Simulation summary

We ran HSE06 on a N vacancy next to a Mg-on-B substitution in c-BN (charge +1, spin 1/2, about C3v symmetry, nucleus: Mg with 3 N at 1.91 Å, part of the defect, 2.48 Å from the atom with the most spin) (remark: the isotropic part lacks core polarization) and found that its isotropic ²⁵Mg hyperfine coupling a is -48.7 MHz and its axial ²⁵Mg hyperfine coupling b (A∥ = a + 2b) is -5.16 MHz.